Simulation summary

trigonal V$_{2}$W$_{3}$C$_{2}$N$_{3}$ (P3m1), B$_{N}$ (next to 6 W), 1 of 12 replaced by r²SCAN → unit-cell parameter a 2.855 angstrom, lattice parameter c 13.79 angstrom, average bond length at the dopant site (6 nearest neighbors) 2.195 angstrom, ΔV$_{atom}$/V$_{atom}$ 0.510 %
trigonal ZrPtSe$_{2}$Te$_{2}$ (P$\bar{3}$m1), neutral V$_{Se}$, 24-atom host supercell by HISS → DOS near E$_{F}$ (about ±0.4 eV) 0.196 states/eV per atom
tetragonal Rh$_{5}$NiAl$_{4}$(1 1 0) surface (P4/mmm), 8.4 Å slab by HSE → work function 4.63 eV
SrCu2As2, (100) film, about 11 Å thick (on the ordered crystal's own axes) by HISS → work function 4.14 eV
orthorhombic TiHf$_{2}$NbO$_{8}$ (Cmm2), neutral Nb$_{Hf}$ (site 1 of 2), pure-element reservoirs, 24-atom supercell by r²SCAN (remark: doubtful) → defect formation enthalpy ΔH$_{f}$ 2.81 eV
monoclinic IrNi$_{3}$B$_{2}$(1 0 0) surface (C2/m), 11.3 Å slab by r²SCAN → calculated band gap 0.00 eV
Mg2PdGa3 (P63/mmc), (10-10) surface, 13.6 Å film by HSE → DOS near E$_{F}$ (about ±0.2 eV) 0.223 states/eV per atom
tetragonal TiRuRhZn (P4mm), neutral Ti$_{Ru}$, pure-element reservoirs, 32-atom supercell by r²SCAN → defect formation enthalpy ΔH$_{f}$ 0.32 eV
orthorhombic BaAuSn(1 0 0) surface (Imm2), 9.9 Å slab by GGA-PBEsol → specific surface energy 0.75 J/m^2
orthorhombic VNiSi(1 0 0) surface (Pnma), 14.8 Å slab by GGA-PBEsol (remark: doubtful: the cells may be in different spin or electronic states, so their differences needn't come from the stated change) → DOS near E$_{F}$ (about ±0.2 eV) 0.974 states/eV per atom
TiIr7 (Fm-3m), Rh substituting for Ir (next to 10 Ir and 2 Ti), 1 in 28 by HSE → ΔE$_{sub}$ -0.07 eV
CdMg2S2Se (Cm) by r²SCAN → B$_{0}$ 57 GPa